Calculated properties

[HISS] O_i near the a-HfO2/a-In2O3 interface, 1.7 Å into the amorphous HfO2 from interface 2, bonded to 2 In + 1 O at charge +2, bonded to 2 Hf + 1 In at charge -2 (remark: one site in one model; not converged with the cell's size; its depth differs with its charge; the same calculation in HSE06 missed its lab check): transition level above valence band of amorphous In2O3 (+2/0) = 2.10 eV